DFT results

Q: What does r²SCAN give for the Frank partial of vacancy type in ZnSe (F-43m) (Burgers vector 1/3⟨111⟩, line along ⟨110⟩, fault plane (111), lowest core structure found, dipole array with cores 17 Å apart) (remark: the same calculation in HSE06 missed its lab check)?
A: The highest occupied level relative to the bulk VBM, over both cores (bulk band gap 1.88 eV) is 0.82 eV and the lowest unoccupied state above the bulk valence band maximum, over both dislocation cores, for a bulk band gap of 1.88 eV is 1.68 eV.